First-principles data

Ga2GeTe (I-42d); DFT (PBEsol); ΔHf: -0.2 eV atom⁻¹
monoclinic Ge3Si (No. 12); DFT (PBEsol); ΔHf: 0.0 eV atom⁻¹
tetragonal Zn2Ti3Ge (No. 123); hybrid DFT (HSE06) (remark: doubtful: it includes the strain energy of another functional's geometry); ΔHf: -0.3 eV atom⁻¹
La2Ru4ZnSn3 (P-4m2); PET-OMat-S (machine-learned potential); ΔHf: -0.3 eV atom⁻¹